amorphous InGaZnO₄ (a-InGaZnO₄), O atom (neighbours Ga at 1.84 Å (which has 4 O), Zn at 1.93 Å (4 O), Zn at 2.05 Å (4 O), Zn at 2.27 Å (6 O)), quenched sample no. 7, free of defects, convolved with a 1 eV broadening function, energies calibrated on the observed peak of ZnO by r2SCAN with a full core hole (remark: such values missed their lab check; a learned potential made the glass) → leading-edge position of the O K-edge XAS at σ_abs = 0.25 Mb 532.45 eV, O K-edge absorption centroid position in the 528–548 eV window 538.69 eV, O K-edge XANES peak energy (peak 1 of 3) 535.0 eV, energy position of oxygen K-edge XANES peak 2 of 3 537.0 eV, position of the 3rd of 3 oxygen K-edge X-ray absorption peaks 541.3 eV